Calculated properties

crystal	system	theory	remark	Al 2p3/2 binding energy (referenced to the vacuum level of the adsorbate-free surface, calibrated to one measured line) [eV]
clean m-HfO2(-111)	Al atom (bonded to O and 2 C, and to O of the surface) of intact adsorbed AlMe2(OiPr), adsorbed at an areal density of 0.76/nm²	HSE06 ΔSCF on r2SCAN+rVV10 geometries	its lab check passed, but had no case like this; its calibration, in a metal, may not carry over	78.22